DFT results

| formula | symmetry | case | functional | remark | formation energy [eV] |
|---|---|---|---|---|---|
| Ti3InS6 | R-3 | neutral titanium self-interstitial, relative to the pure elements, supercell of 40 atoms | GGA-PBEsol | - | -1.1 |
| PtNi6Sn | P-6m2 | neutral Ni vacancy (site 2 of 2), 24-atom cell, from the pure elements | r²SCAN | - | 0.8 |
| Cu4SnSb | F-43m | neutral Sn vacancy, 24-atom cell, from the pure elements | PET-OMat-S (machine-learned potential) | - | -0.2 |
| Ti6FeGe2 | P-62m | neutral vacancy on the titanium sublattice (13-fold site), relative to the pure elements, supercell of 27 atoms | MACE-MPA-0 (machine-learned potential) | doubtful: it relaxed to a cell whose proportions differ from the given one's by over 8% | 2.7 |
| YNiB4 | I4/mmm | neutral vacancy on the yttrium sublattice (site 2 of 2), relative to the pure elements, supercell of 24 atoms | MACE-MPA-0 (machine-learned potential) | - | 5.1 |
| CdZnSiO4 | Cm | neutral vacancy on the oxygen sublattice (site 2 of 6), relative to the pure elements, supercell of 28 atoms | HSE | doubtful: it includes the strain energy of another functional's geometry | 4.7 |
| Ti2InS | R3m | neutral vacancy on the indium sublattice, relative to the pure elements, supercell of 28 atoms | MACE-MPA-0 (machine-learned potential) | - | 1.9 |
| Sc6AlN7 | C2/m | neutral vacancy on the scandium sublattice (site 3 of 3), relative to the pure elements, supercell of 42 atoms | HSE | doubtful: it includes the strain energy of another functional's geometry | 11.4 |
| SnSi5 | P3m1 | neutral hydrogen interstitial, 36-atom supercell, Sn-rich conditions | r²SCAN | - | 1.6 |
| MgAu2Sn | P4/mmm | neutral magnesium-on-tin antisite, relative to the pure elements, supercell of 32 atoms | r2SCAN+rVV10+SOC | doubtful: it includes the strain energy of another functional's geometry | -0.9 |
| TiPdPb | F-43m | neutral vacancy on the lead sublattice, relative to the pure elements, supercell of 24 atoms | PET-OMat-S+D3(BJ) (machine-learned potential) | - | 3.0 |
| Y2RhAl8 | P4/mmm | neutral Al vacancy (site 1 of 3), 33-atom cell, from the pure elements | PET-MAD-S 1.6 (machine-learned potential) | - | 1.3 |
| Sn3As2Se6 | P-3 | neutral arsenic-on-tin antisite (8-fold site), relative to the pure elements, supercell of 33 atoms | PET-OMat-S (machine-learned potential) | - | 1.5 |
| Pd3Au12In | P4/mmm | neutral vacancy on the palladium sublattice (site 2 of 2), relative to the pure elements, supercell of 32 atoms | SevenNet-0 (machine-learned potential) | - | 0.5 |
| Hf2Zr2Co2In5 | P2/m | neutral Zr-on-Co antisite, 33-atom cell, from the pure elements | r²SCAN | - | 3.3 |
| RbYTl2Cl6 | R3 | neutral yttrium self-interstitial, relative to the pure elements, supercell of 30 atoms | HSE | doubtful: it includes the strain energy of another functional's geometry | 0.8 |